Relaxed structures from a DFT study of the aqueous half-reaction [WO2F3(H2O)]⁻ + e⁻ ⇌ [WOF3(OH)2]²⁻

They can include metastable forms and fragments. Learned potentials proposed many of the starting structures.

A dissolved species (3 F, 2 H, 3 O and 1 W atoms, charge -2, doublet), relaxed in B3LYP-D4 in a continuum of water:
9
pbc="F F F"
W -0.218 0.095 -0.345
F -0.381 2.114 -0.423
F -1.233 0.422 1.414
F -2.116 -0.12 -1.021
O 1.457 0.284 0.728
O -0.247 -1.846 0.126
O 0.472 -0.002 -1.954
H 1.724 1.205 0.873
H 0.54 -2.153 0.603

A dissolved species (3 F, 2 H, 3 O and 1 W atoms, charge -2, doublet), relaxed in B3LYP-D4 in a continuum of water:
9
pbc="F F F"
W 0.353 0.251 -0.259
F 0.404 2.239 -0.648
F 1.016 -0.14 -2.134
F -1.424 0.436 -1.28
O -0.688 0.691 1.389
O -0.081 -1.692 -0.103
O 1.968 0.241 0.422
H -1.008 -0.065 1.905
H -0.541 -1.962 0.707

A dissolved species with 12 outer waters (3 F, 26 H, 15 O and 1 W atoms, charge -2, doublet), relaxed in B3LYP-D4 in a continuum of water:
45
pbc="F F F"
W 0.364 3.02 -2.774
F -0.457 4.861 -2.559
F 0.186 3.152 -4.775
F -1.665 2.561 -2.956
O 0.088 2.712 -0.81
O 0.694 1.092 -3.022
O 2.004 3.641 -2.739
H -0.377 3.44 -0.37
H 0.662 0.52 -2.223
O 1.057 -1.247 3.379
H 0.521 -2.078 3.352
H 1.575 -1.294 4.197
O 2.148 2.097 0.866
H 2.25 1.123 0.924
H 1.38 2.254 0.261
O -2.168 -2.759 1.013
H -1.599 -3.057 1.754
H -1.671 -2.998 0.197
O 2.424 -0.684 1.089
H 3.284 -1.128 1.05
H 2.003 -0.963 1.94
O -0.51 -3.491 3.184
H -0.009 -4.308 3.028
H -1.027 -3.667 3.987
O -0.604 0.927 3.009
H -0.009 0.171 3.231
H -1.241 0.968 3.738
O -1.679 -0.065 0.677
H -1.916 -1.002 0.888
H -1.355 0.333 1.521
O -2.995 0.671 -1.648
H -2.477 1.373 -2.109
H -2.529 0.515 -0.797
O 0.489 -0.692 -0.871
H -0.271 -0.379 -0.318
H 1.242 -0.742 -0.239
O -0.765 -3.024 -1.373
H -0.173 -2.238 -1.233
H -0.193 -3.746 -1.673
O -2.724 -1.753 -2.986
H -2.046 -2.242 -2.476
H -2.806 -0.886 -2.523
O 4.041 3.041 -0.935
H 3.408 3.289 -1.643
H 3.446 2.683 -0.234

A dissolved species with 12 outer waters (3 F, 26 H, 15 O and 1 W atoms, charge -2, doublet), relaxed in B3LYP-D4 in a continuum of water:
45
pbc="F F F"
W -0.801 1.033 0.202
F -0.933 3.013 0.3
F -0.377 1.24 -1.785
F -2.704 1.185 -0.553
O -1.61 1.04 2.008
O -1.129 -0.966 -0.042
O 0.896 0.856 0.626
H -1.547 0.22 2.537
H -1.899 -1.178 -0.613
O -0.221 -2.683 1.84
H 0.727 -2.501 1.667
H -0.668 -2.113 1.16
O 1.522 0.681 3.445
H 0.801 0.057 3.685
H 1.413 0.788 2.479
O 2.293 -1.698 0.851
H 1.951 -2.028 -0.008
H 1.927 -0.793 0.888
O -0.716 -0.972 3.837
H -0.55 -1.709 3.189
H -1.053 -1.389 4.644
O 0.379 -0.602 -3.526
H 0.12 0.143 -2.93
H 0.598 -1.321 -2.886
O 2.993 0.992 -1.255
H 2.261 0.965 -0.603
H 3.371 0.101 -1.221
O -3.402 -1.141 -1.754
H -2.999 -1.169 -2.654
H -3.334 -0.206 -1.47
O 0.776 -2.313 -1.425
H 0.055 -1.843 -0.921
H 0.479 -3.232 -1.5
O 2.692 0.054 -4.877
H 1.855 -0.183 -4.407
H 2.557 -0.253 -5.785
O -2.192 -1.239 -4.261
H -2.202 -2.135 -4.63
H -1.24 -1.055 -4.06
O -0.407 2.752 3.757
H -0.954 2.232 3.115
H 0.396 2.192 3.821
O 0.291 5.164 2.654
H 0.54 5.721 3.406
H 0.045 4.294 3.057
